First-principles data

amorphous SiO2 with a free OH density of 1.4 nm⁻², etch step (*O)Si(OH)3 + H2O(g) + H2O(g) → *OH + H2O(g) + Si(OH)4(g) (H2O breaking the last Si-O back bond, with a second H2O as the proton's relay; once the site has reacted with 2 H2O), at the Si that starts bonded to O at 1.62, O at 1.62, O at 1.63 and O at 1.64 Å, whose 1.64 Å bond breaks, 1.45 nm² cell by HSE06-D3(BJ)//r²SCAN+rVV10 with a CCSD(T) cluster correction (remark: not checked against measurements; one patch of a glass that a learned potential made; one site of one small amorphous model; the surface is metastable, as it has a lower form) => co-adsorption energy of both molecules before reaction (negative if bound) -1.11 eV, reaction energy (from the separated reactants to the separated products) 0.96 eV, reaction energy (from the separated reactants to the adsorbed products, before desorption) -0.67 eV, desorption energy of both gaseous products 1.63 eV
β-Si3N4(0001) with 6.0 NH2 and 6.0 NH per nm², etch step (*N)2(*NH)Ge(NH2) + HF(g) + H2O(g) → (*N)2(*NH)GeF + H2O(g) + NH3(g) (HF replacing NH2, with H2O as the proton's relay; Ge in place of the reacting Si atom), 1.50 nm² cell by HSE06-D3(BJ)//r²SCAN+rVV10 (remark: not checked against measurements) => co-adsorption energy of both molecules before reaction (negative if bound) -1.42 eV